First-principles data

We ran HSE06 on Au2I3Br (P-1, No. 2) and found that its calculated E_gap is 0.9 eV.
We ran r2SCAN on CoCu8 (P-3m1, No. 164) and found that its calculated E_gap is 0.0 eV.
When Ca7Ge3N2 (I4/mmm, No. 139) is calculated with HSE06, the calculated E_gap is 0.0 eV.
When SrMg(CO3)2 (R-3) is calculated with HSE06, the calculated E_gap is 7.1 eV.
We ran HSE06 on Si2Se (Imma, No. 74) and found that its calculated E_gap is 0.3 eV.
We ran GW (G0W0@r2SCAN) on Ba2Bi2O2Te3 (C2/m) (start: r²SCAN) and found that its calculated E_gap is 1.9 eV.
We ran HSE06 on Pb3SiTe4 (Pm-3m, No. 221) (remark: without spin-orbit coupling) and found that its calculated E_gap is 0.5 eV.
We ran r2SCANh on LaRhTe (F-43m, No. 216) and found that its calculated E_gap is 1.3 eV.